Computed values

| Compound | Space group | Case | Theory | Remark | Result |
|---|---|---|---|---|---|
| sinoite (N2OSi2) | - | substitutional silver impurity at the silicon site | DFT-r2SCAN | - | silver Bader net charge at a total defect charge of +1 1.10 e; silver Bader net charge at a total defect charge of 0 1.07 e; silver Bader net charge at a total defect charge of -1 1.01 e; silver Bader net charge at a total defect charge of -2 0.83 e; silver Bader net charge at a total defect charge of -3 0.52 e |
| Ni in place of one Co atom in the top plane of the ferromagnetic Co(0001) surface | - | - | r2SCAN+rVV10 on rescaled rev-vdW-DF2 geometries | the same calculation in rev-vdW-DF2 missed its lab check on pure metals | substitution energy (Ni taken from ferromagnetic solid Ni, Co returned to ferromagnetic solid Co) -0.11 eV; ΔE_seg (this site minus the equivalent site at 4.0 Å depth) -0.08 eV |
| amorphous In-Ga-Zn oxide (In:Ga:Zn = 4:2:3) | - | O atom (bonded to 3 Ga and 1 Zn; 3.95 Å from the defect) at interstitial H (charge +1; as a hydroxyl; nearest metals Zn at 2.5 Å, In at 2.6 Å, In at 2.9 Å, In at 3.1 Å and Ga at 3.2 Å) | HSE06 on r2SCAN geometries | such values missed their lab check; a learned potential made the glass | C_Q (e²qQ/h) of ¹⁷O 2.76 MHz |
| 4H-CSi | P63mc | substitutional iron impurity at the silicon site, 4H polytype, charge -2, spin 2, on the hexagonal site of Si, about Cs symmetry, nucleus: Si with 4 C at 1.82 to 1.91 Å, 3.07 Å from the atom with the most spin, mean of 3 alike | PBEsol on HSE06 geometries | sensitive to the k-mesh; the isotropic part lacks core polarization | A_iso(²⁹Si) -8.08 MHz; axial component b of the ²⁹Si hyperfine tensor (A∥ = a + 2b) -0.55 MHz |